First-principles data

At the PBE+D3(BJ) level, a substitutional phosphorus impurity at the selenium site (PSe) (site 2 of 4) in ordered W0.5Mo0.5Se2 (No. 164) (1 out of 24) shows a substitution energy of 1.2 eV.

At the PBEsol+D3(BJ) level, a sheet of As (Cmce) (2 layers) (remark: doubtful) shows a density of states within about 0.2 eV of the Fermi level of 0.041 states/eV per atom.

When undoped N4Si3 (amorphous) is measured, the band gap is 5.0 eV (298 K). According to GGA-PBE, a neutral silicon self-interstitial (Si_i) in β-N4Si3 (28 atoms/cell) has a calculated widest gap near the Fermi level of 1.855 eV and a calculated gap between filled and empty levels of 1.005 eV.

According to GGA-PBE, CdSnTe2 (No. 166) has a density of states within about 0.2 eV of the Fermi level of 0.273 states/eV per atom and a mean Fermi velocity of 6.822 10⁵ m/s.

According to r²SCAN+D3(BJ), a neutral antimony self-interstitial (Sb_i) in tellurantimony (Sb2Te3) (antimony-rich, 35 atoms/cell) (remark: doubtful) has a defect formation energy of 2.1 eV.

According to r²SCAN+SOC, a (10-10) film of NbN (about 8 Å thick, with In for the outermost Nb) has a density of states within about 0.2 eV of the Fermi level of 0.299 states/eV per atom.

According to GGA-PBE, ordered Cd0.5Zn0.25Hg0.25Se (No. 7) has an energy of mixing from CdHgSe2 and CdZnSe2 in the Pmn21 structure of 6.058 meV/atom.

At the GGA-PBEsol level, a (11-20)-oriented CdF4Sr surface (No. 166) (film thickness 5.9 Å) shows a mean distance to the nearest neighbour of 2.312 Å, a distance between the film's outermost nuclei of 4.058 Å and a shortest distance between two atoms of 2.245 Å.

At the BLYP level, Co2Fe3Ni (No. 10) shows a density of states within about 0.4 eV of the Fermi level of 1.022 states/eV per atom, a spin polarisation near the Fermi level of -68.62 % and a largest spin moment on one atom of 2.703 μB.

At the PET-MAD-S 1.6 (machine-learned potential) level, MoW5 (No. 65) shows an energy of formation of 0.0 eV per atom.

According to RPBE, a neutral missing arsenic atom (VAs) (next to 3 Co, 1 Ni and 6 Si) in As2CoNiSi2 (No. 160) (24 atoms/cell) has a density of states within about 0.4 eV of the Fermi level of 0.485 states/eV per atom.

At the rVV10 level, a sheet of 2H-Te2W (3 layers thick) (remark: doubtful) shows a hole mass (harmonic mean over directions) of 0.415 m_e.